Computed values

## ordered AlP0.25As0.75 (Pm, No. 6)
TPSS results
computed band gap: 1.79 eV